Calculated properties

Formula  Symmetry  System  Method  Remark  Result
Al2CS  I-42d  -  DFT-r2SCAN  signs depend on the cell's orientation  piezoelectric charge constant (d14) 0.4 pC/N; piezoelectric charge constant (d36) 1.6 pC/N
magnesium manganese telluride MgMnTe2  P-4m2  -  r²SCAN+rVV10  -  atomic volume 32.1 Å³/atom
intermetallic LaSn2  Cmmm  -  DFT-r2SCAN  -  ⟨v_F²⟩^(1/2) 0.64 ×10⁶ m/s; logarithmic moment ωln of the Eliashberg function 8.4 meV; Allen–Dynes root-mean-square phonon frequency ω2 10 meV; λ⟨ω²⟩ 58 meV²; energy below which phonons contribute 50% of the EPC constant λ 8.7 meV; maximum phonon energy 20 meV
ZnMn2SnO6  R3  at 600 K  r²SCAN+U  -  median phonon mean free path for heat conduction 19 nm; thermal-conductivity-weighted median phonon group velocity 3.4 km/s; thermal-conductivity-weighted median phonon lifetime 4.3 ps